Calculated properties

## the reaction C2H2* → 2 CH* on Ir(111) precovered with 16.5 Si per nm², 1.03 nm² cell
harmonic transition-state theory on r2SCAN+rVV10//rev-vdW-DF2 results
remark: the same calculation in rev-vdW-DF2 missed its lab check on clean surfaces' barriers; the layer has a lower arrangement that the search missed; the surface itself rearranges; the layer is metastable
log10 γ at 300 °C, γ = reaction probability per gas-surface collision: 0.0

## surface reaction SiBrI3(a) → SiBrI2(a) + I(a) on the Si termination of hexagonal MoSi2(10-11)
harmonic transition-state theory on RPBE//rev-vdW-DF2 results
log10 γ at 300 °C, γ = reaction probability per gas-surface collision: -12.9